HSE06 on r2SCAN geometries predicts that an H atom (neighbours Ga at 1.58 Å (which has 3 O); nearest O at 2.64 and 2.71 Å) at an O vacancy holding one H (charge -1; as H on metal; the missing O was bonded to 2 In and 2 Ga; nearest metals Ga at 2.1 Å, In at 2.4 Å, Ga at 2.4 Å, In at 2.8 Å and In at 3.2 Å) in amorphous InGaZnO4 cooled from the melt at 270 K/ps (remark: such values missed their lab check, which had only other elements; a learned potential made the glass; it may ionize in a larger cell; metals trap two of the electrons, and in HSE06 such forms are almost never as stable as charge +1; includes a lasting rearrangement of the glass) has a C_Q (e²qQ/h) of ²H of 0.070 MHz and an electric field gradient asymmetry parameter of 0.09.